PBEsol on HSE06 geometries gives an O vacancy (charge 0; 5.5 Å into the amorphous SiO2 from the interface; nearest its centre are Si at 1.3 Å, Si at 1.4 Å and O at 2.4 Å) in a stack of SiO2 layer on the (110) surface of silicon (remark: atoms' shifts narrowly missed their lab check; one small model of the interface) a defect-induced Si 2p BE shift in the initial-state approximation (one atom, 1.3 Å from the defect center) of 0.04 eV, a defect-induced Si 2p BE shift in the initial-state approximation (one atom, 1.4 Å from the defect center) of 0.02 eV, an initial-state contribution to the defect-induced O 1s binding-energy shift ΔE_B, averaged over 2 atoms at a distance of 2.4 Å from the defect center of 0.08 eV, an initial-state O 1s BE shift due to the defect for the atom with the lower of 2 distinct values 2.5 Å from its center of 0.03 eV, a change in O 1s binding energy on introducing the defect (initial-state model, single atom, higher in value of 2 kinds of site 2.5 Å from the defect centre) of 0.14 eV and an initial-state contribution to the defect-induced O 1s binding-energy shift ΔE_B, averaged over 2 atoms at a distance of 2.6 Å from the defect center of 0.02 eV.